Simulation summary

crystal	space group	system	functional	S (p-type, 10²¹ cm⁻³, 600 K, 1/τ ∝ DOS) [μV K⁻¹]
SrCdO2	I41/amd	-	Boltzmann transport with scattering in proportion to the density of states (r²SCAN's bands fitted to HSE06's, with spin-orbit coupling)	204
HgCu₂SiS₄	I-4, no. 82	temperature: 600, bands: hse06, doping: 21	Boltzmann transport with scattering in proportion to the density of states (r²SCAN's bands fitted to HSE06's, with spin-orbit coupling)	119
HgCl₂	Cmce, no. 64	temperature: 600, bands: hse06, doping: 21	Boltzmann transport with scattering in proportion to the density of states (r²SCAN's bands fitted to HSE06's, with spin-orbit coupling)	162
AlGaZnSiN₄	I-4, no. 82	temperature: 600, bands: hse06, doping: 21	Boltzmann transport with scattering in proportion to the density of states (r²SCAN's bands fitted to HSE06's, with spin-orbit coupling)	166
AlGaZnGeN₄	Pc, no. 7	-	Boltzmann transport with scattering in proportion to the density of states (r²SCAN's bands fitted to HSE06's, with spin-orbit coupling)	94
SnTl₄Te₃	I4/mcm, no. 140	temperature: 600, bands: hse06, doping: 21	Boltzmann transport with scattering in proportion to the density of states (r²SCAN's bands fitted to HSE06's, with spin-orbit coupling)	-7
delafossite GaCuO₂	R-3m, no. 166	temperature: 600, bands: hse06, doping: 21	Boltzmann transport with scattering in proportion to the density of states (r²SCAN's bands fitted to HSE06's, with spin-orbit coupling)	251
Tl₃CsBr₄	Pm-3m, no. 221	temperature: 600, bands: hse06, doping: 21	Boltzmann transport with scattering in proportion to the density of states (r²SCAN's bands fitted to HSE06's, with spin-orbit coupling)	12
Na3As-type Na₃P	-	temperature: 600, bands: hse06, doping: 21	Boltzmann transport with scattering in proportion to the density of states (r²SCAN's bands fitted to HSE06's, with spin-orbit coupling)	127